Within binary-encounter-Bethe (BEB) theory on G0W0 levels//ωB97X-D3(BJ), gaseous CdMe2 (name: dimethylcadmium) (remark: not checked against measurements) is found to have an electron energy at the peak of the ionisation cross section of 74 eV.
An O atom (neighbours Ga at 1.82 Å (which has 4 O), Ga at 1.88 Å (4 O), Ga at 2.04 Å (4 O); 2.3 Å from the defect) at an O vacancy (charge 0; the missing O was bonded to 3 Ga; nearest metals Ga at 1.5 Å, Ga at 1.6 Å, Ga at 2.2 Å, Ga at 3.5 Å and Ga at 3.9 Å) in amorphous In-Ga oxide (In:Ga = 1:5) (1 eV broadening, energy scale calibrated to ZnO's measured peak) was studied in r²SCAN with half a core hole (remark: such values missed their lab check; a learned potential made the glass), where its photon energy at which the O K-edge absorption cross section first reaches 0.25 Mb equals 532.55 eV, its O K-edge XAS intensity-weighted average energy (IWAE, 528–548 eV) equals 539.03 eV, its energy position of peak 1 of 3 in the O K-edge X-ray absorption near-edge structure equals 536.0 eV, its E_peak (O K-edge XAS, 2nd of 3 peaks) equals 539.6 eV and its O K-edge absorption peak energy (3rd of 3 peaks) equals 544.9 eV.
Within RPBE//rev-vdW-DF2, the reaction chd* → cyclo[CH2CHCHCHCHCH]* + H* on Rh(111) precovered with 1.9 (Cp) per nm² (1.57 nm² cell, chd: 1,3-cyclohexadiene) is found to have an activation barrier relative to the adsorbed reactant of 0.44 eV.
Interstitial Au in tetragonal BaTiO3 (space group P4mm) was studied in DFT-HSE06 (remark: the perfect host is probably unstable at 0 K; this charge state isn't settled), where its d_NN(Au–O) at q = +3 equals 1.97 Å and its d_NN(Au–O) at q = +1 equals 1.95 Å.
Within optB88-vdW//rev-vdW-DF2, the fragmentation of surface-bound Mo(NH3)Br into surface-bound MoBr and NH3 on the (001) face of beta-Mo2N terminated by molybdenum and nitrogen (remark: the same calculation in rev-vdW-DF2 missed its lab check) is found to have an activation barrier relative to the adsorbed reactant of 0.57 eV.
Within DFT-r2SCAN, an H atom (neighbours In at 1.82 Å (which has 4 O), In at 2.01 Å (5 O); nearest O at 2.74 and 2.82 Å) at an O vacancy holding one H (charge 0; as H on metal; the missing O was bonded to 3 In; nearest metals In at 2.1 Å, In at 2.2 Å, In at 2.8 Å, In at 2.9 Å and In at 3.5 Å) in amorphous indium zinc oxide with an atomic In:Zn ratio of 2:1 (remark: a learned potential made the glass; the structure isn't a minimum in HSE06; this form is never the stable one in HSE06) is found to have an atomic s spin population ρ_s in the PAW sphere of 0.008 electrons.
Within r²SCAN+rVV10, a Zr atom (bonded to 4 N, and to 2 O of the surface) of intact adsorbed Zr(NEtMe)4 on bare (-111) surface of monoclinic ZrO2 (coverage 0.75 per nm²) is found to have a smallest bond length d(Zr–N) of 2.08 Å, a largest bonded Zr–N distance of 2.33 Å, a d_min(Zr_ads–O_surf) of 2.16 Å, a d_max(Zr–O_surf) of 2.42 Å and a vertical offset Δz from the highest non-H atom of the pre-adsorption surface of 1.7 Å.
A complex of Ga at the Mg position and Na at the Mg position in MgO (magnesium monoxide) (space group Fm-3m) (charge 0, atom: Na with 6 O at 2.20 to 2.22 Å, part of the defect) was studied in DFT-r2SCAN, where its Na Bader charge q (ground state) equals 0.82 e.
Al on Ti's site (in the electrode's outer plane; nearest its centre are Al at 0.0 Å, O at 1.8 Å and N at 2.1 Å) in a stack of monoclinic HfO2(010) sandwiched between TiN(001) electrodes with an excess of 7.5 O atoms/nm² was studied in PBEsol on r²SCAN geometries (remark: atoms' shifts narrowly missed their lab check; one small model of the interface), where its initial-state O 1s binding energy shift due to the defect, for a single atom 1.8 Å from the defect centre equals -0.37 eV, its initial-state contribution to the defect-induced N 1s binding-energy shift ΔE_B of an individual atom 2.1 Å from the defect center (algebraically 3rd highest of 3 distinct shifts at that distance) equals -0.29 eV, its defect-induced ΔE_B(N 1s) (initial state, one atom 2.1 Å from the defect center, 2nd highest of 3 distinct values there) equals -0.22 eV, its defect-induced initial-state N 1s binding-energy shift for one atom 2.1 Å from the defect center (highest value among 3 site types at that distance) equals -0.15 eV, its initial-state N 1s binding energy shift due to the defect, for a single atom 2.2 Å from the defect centre equals -0.18 eV and its initial-state N 1s binding energy shift due to the defect, for a single atom 2.4 Å from the defect centre equals -0.28 eV.
Within rev-vdW-DF2, an ordered monolayer of the sulfonic acid C10H5F17O3S (R-SO3H → RSO3* + H*, R = 1H,1H,2H,2H-perfluorodecyl, H* on a surface anion) on bare GeO2(110) in the rutile structure (2.24 molecules per nm², 2 per cell) (remark: this kind of calculation missed its lab check; sensitive to the slab's thickness; such changes were mostly too negative) is found to have a work function change upon coating (vacuum level shift, no band bending) of -0.89 eV.
Within optB88-vdW//rev-vdW-DF2, the surface reaction (CH3)2NNH2(ads) → N(CH3)2(ads) + NH2(ads) on CH2CHCHCH2-covered Mo(110) (1.8 CH2CHCHCH2 per nm²) (1.12 nm² cell) (remark: the same calculation in rev-vdW-DF2 missed its lab check on clean surfaces' barriers; the layer has a lower arrangement that the search missed) is found to have an activation barrier relative to the adsorbed reactant of 0.11 eV and a change in apparent activation energy relative to the clean surface, both measured from the gas phase of 0.18 eV.
Within DFT (LDA), Ca/Hf co-substituted GaN in the layered hexagonal phase, kept flat, with cation-site fractions of 16.7% and 16.7%, respectively (clamped to the wurtzite phase's (0001) plane at +2% biaxial strain, one quasi-random Ga32Ca8Hf8N48 cell) (remark: not checked against measurements) is found to have a relative energy with respect to the wurtzite film of 235.7 meV per formula unit.
Ru dissolved in TiSi2 (titanium disilicide) (space group Cmcm) (rich limits set by the pure elements or spontaneous vacancies, ignoring other compounds) was studied in RPBE on r²SCAN geometries (remark: not checked against measurements), where its activation energy for interstitial diffusion at equilibrium under Ti-rich conditions, referenced to the most stable site equals 4.62 eV and its activation energy for interstitial diffusion at equilibrium under Si-rich conditions, referenced to the most stable site equals 3.93 eV.
the reaction Ru(Me-amd)2(CO)2* → Ru(CH3NC(CH3)NCH2)(Me-amd)(CO)2* + H* on Ru(0001) precovered with 15.7 Zn per nm² (1.59 nm² cell, Me-amd: N,N'-dimethylacetamidinate) was studied in optB88-vdW//rev-vdW-DF2 (remark: the same calculation in rev-vdW-DF2 missed its lab check on clean surfaces' barriers; the clean surface was searched harder than the layer; it binds differently on the clean surface), where its change in apparent activation energy relative to the clean surface, both measured from the gas phase equals 4.68 eV.
Within r²SCAN ΔSCF on r²SCAN+rVV10 geometries, a C atom (in a molecule with no bond to the surface; bonded to 2 H and 2 C) of intact adsorbed (3-aminopropyl)triethoxysilane on NH2- and NH-covered beta-phase Si3N4(0001) (6.0 and 6.0 per nm², respectively) (coverage 0.67 per nm²) (remark: its lab check passed, but had no case like this) is found to have a BE(C 1s) relative to E_vac of the surface prior to adsorption (single-line experimental calibration) of 289.34 eV.
A Ga atom (bonded to 4 O; 3.65 Å from the defect) at interstitial H (charge -1; as a hydroxyl; nearest metals Ga at 2.5 Å, In at 2.7 Å, In at 2.9 Å, In at 2.9 Å and In at 3.0 Å) in amorphous 3:2:1 indium-gallium-zinc oxide was studied in DFT-r2SCAN (remark: not checked against measurements; a learned potential made the glass; it may ionize in a larger cell; metals trap two of the electrons, and in HSE06 such forms are almost never as stable as charge +1; includes a lasting rearrangement of the glass; without the cell's charged background, about 0.2 eV higher per unit of positive charge; with the core hole its sign may differ), where its initial-state Ga 1s core-level binding energy shift relative to the Ga average in the defect-free film equals -0.19 eV and its Ga 1s binding energy shift in the initial-state approximation, relative to the same atom without the defect equals -0.07 eV.
Within DFT-r2SCAN, Au(i) diffusion in NbB2 (niobium diboride) (space group P6/mmm) (remark: not checked against measurements; the ideal crystal is unstable in this method; a lower path may be missing) is found to have an in-plane migration barrier, (001) plane of 4.08 eV, an upper bound on the 3D migration barrier of 4.70 eV, a solution energy at the highest saddle point, relative to bulk Au of 13.04 eV and an E_m for the direct interstitial mechanism, solute never residing on a host site of 0.11 eV.
The etch step (*O)ZrF3 + HF(g) → *OH + ZrF4(g) (HF breaking the last Zr-O back bond; once the site has reacted with 2 HF; Zr in place of the reacting Si atom; the site also has a dative bond to *OH) on α-cristobalite SiO2(101) at a single-silanol coverage of 4.9 groups/nm² (1.63 nm² cell) was studied in r²SCAN+rVV10 (remark: not checked against measurements), where its initial-state adsorption energy E_ad (negative for binding) equals -0.61 eV, its E(separated products) − E(separated reactants) equals 0.90 eV, its ΔE_rxn (separated reactants → separated products, best site found) equals 0.79 eV, its energy of the adsorbed products relative to the separated reactants equals -0.82 eV and its desorption energy of the gas-phase product equals 1.72 eV.
Randomly distributed Ni_Ta substitutional defects in Ta (elemental tantalum) (space group Im-3m) (3.0 per 100 lattice sites) was studied in DFT-PBEsol, where its density of states at the Fermi level equals 1.2 states/(eV atom).
Within DFT-r2SCAN, an added chlorine atom in amorphous W64B20N16 (in one cell, at the highest saddle of the easiest endless path, with nearby atoms W 2.22, W 2.27, W 2.31, W 2.44, N 2.53, N 2.55, W 2.57 Å away, without zero-point energy) (remark: not checked against measurements; an unconverged hop may be higher; for H in metallic glasses such barriers are mostly above the measured ones; a learned potential made the glass) is found to have an activation energy Q_p for permeation from gaseous Cl2 on a per-atom basis of 5.74 eV.
A Ru atom (in C7H9Ru; bonded to 5 C, and to O and 3 Ir of the surface) of the adsorbed product of the step Ru(EtCp)2 → Ru(EtCp)* + EtCp* on 0.25 ML O(fcc)/Ir(111)-(2×2) (coverage 0.98 per nm²) was studied in RPBE ΔSCF on r²SCAN+rVV10 geometries (remark: its lab check passed, but had no case like this; its calibration, in a metal, may not carry over; the product may have lower forms; less sure for a transition metal in a compound), where its BE(Ru 3d5/2) relative to the Fermi edge with single-line experimental calibration equals 279.94 eV.
gaseous V(N(CH3)2)3(CH3O) was studied in ωB97M-V//ωB97X-D3(BJ), where its ground-state spin multiplicity equals 2.
Within ωB97M-V/SMD//B3LYP-D4, the aqueous cleavage of the Sn-O bond of Sn(CH3)(OH)2-OSn(OH)2CH3 (a cluster model of a tin-oxo resist) by F⁻ (3 further explicit waters, etchant at 1 mol/L, a path on which the metal first binds the new group) (remark: this method missed its lab check; the change with temperature is unreliable; the metal has fewer neighbors than in many solids, so may react far more easily than its film; the metal may hold too few waters; ωB97M-V's barriers on metals are below measured ones; forms with a further bridge, which can be much lower, were left out) is found to have a ΔG‡(80 °C, largest rise from reactants or any earlier minimum) of 30.1 kJ mol⁻¹ and a log10 of the Eyring rate constant per bond (s⁻¹) at 80 °C and 1 M etchant of 8.4.
The etch reaction LaF3(s) + 3 CF3COOH(g) → La(CF3COO)3(g) + 3 HF(g) of bulk LaF3 (space group P-3c1) was studied in RPBE//r²SCAN+rVV10 (remark: only r2SCAN+rVV10 has a lab check's verdict), where its overall reaction energy, normalised to the number of atoms removed equals 2.51 eV.